Simulation summary

CCSD(T)//ωB97X-D3(BJ) gives gaseous Ru(CO)(PH3) (name: carbonyl(phosphine)ruthenium) (remark: not checked against measurements) an anion vertical electron detachment energy (VEDE) of 1.44 eV.

PBEsol predicts that randomly placed interstitial B atoms in W (Im-3m) (12.0 per 100 lattice sites) has a typical B–B nearest-neighbor distance of 3.44 Å, a typical shortest B–W distance for each B atom of 2.02 Å and a typical W–W nearest-neighbor distance of 2.63 Å.

rev-vdW-DF2 gives a lone Al adatom on an octahedrally coordinated (1T) PtSe$_{2}$ monolayer (not reacted with the substrate) (remark: the same calculation in r2SCAN+rVV10 missed its lab check) an E$_{bind}$ vs. free atom (> 0 if bound) of 2.04 eV.

PBEsol on HSE06 geometries predicts that an O vacancy with added H (charge +3; 1.9 Å into the amorphous Al2O3 from the interface; nearest its centre are H at 0.0 Å, O at 1.0 Å and O at 1.9 Å) in a stack of amorphous Al2O3 on amorphous SiO2 (remark: atoms' shifts narrowly missed their lab check; one small model of the interface; includes a wider rearrangement of the stack; atoms move off their sites; the passivant doesn't stay bonded at the defect) has a defect-induced initial-state ΔE$_{B}$(O 1s) for one atom at a distance of 1.0 Å from the defect center of 2.39 eV, a defect-induced initial-state ΔE$_{B}$(O 1s) for one atom at a distance of 1.9 Å from the defect center of 1.20 eV, a defect-induced initial-state ΔE$_{B}$(Si 2p) for one atom at a distance of 2.3 Å from the defect center of 2.20 eV, an initial-state ΔBE(Al 2p) due to the defect (single atom, lower ΔBE of 2 site types 2.6 Å from defect center) of 0.77 eV, a defect-induced Al 2p XPS binding energy shift in the initial-state approximation for the one atom of the higher-valued of 2 types located 2.6 Å from the center of the defect of 0.87 eV and a defect-induced initial-state ΔE$_{B}$(O 1s) for one atom at a distance of 2.7 Å from the defect center of 0.20 eV.

r2SCAN+rVV10 on rev-vdW-DF2 geometries gives an ordered monolayer of the silanetriol C8H20O3Si (O-H* + R-Si(OH)3 → O-Si(OH)2R* + H2O, R = octyl) on α-quartz SiO$_{2}$(0001) surface with a geminal silanol density of 9.7 nm⁻² (remark: this kind of calculation missed its lab check; the silanes aren't cross-linked) a packing density with the lower energy per molecule (3.25 vs. 4.87) of 4.87 molecules/nm².

CCSD(T)//ωB97X-D3(BJ) predicts that gaseous BiI (name: bismuth monoiodide) (remark: not checked against measurements; a ground state's spin is unsure) has an EA (adiabatic) of 1.76 eV.

r2SCAN gives an O atom (bonded to 3 Ga; 2.56 Å from the defect) at an O vacancy (charge 0; the missing O was bonded to 3 Ga; nearest metals Ga at 1.4 Å, Ga at 1.5 Å, Ga at 2.3 Å, Ga at 2.7 Å and Ga at 3.4 Å) in In-Ga-O in the amorphous phase (In:Ga at. ratio 1:5) (remark: such values missed their lab check; a learned potential made the glass; includes a lasting rearrangement of the glass) a ¹⁷O NMR quadrupolar coupling parameter C_Q of 5.17 MHz and an EFG asymmetry parameter η of 0.55.

HSE06 predicts that interstitial O in amorphous Ga-Zn-O with an Ga/Zn atomic ratio of 1/1 (site forming a peroxide O–O dimer in charge state 0, first O bound to Zn (1.96 Å) and Zn (1.98 Å), second to Ga (1.91 Å) and Zn (2.17 Å)) (remark: a learned potential made the glass; not checked against measurements, and a related check on crystals missed; the RPA puts such levels lower in energy; one site in one model) has an E$_{CBM}$ - E(2−/0) of 1.31 eV.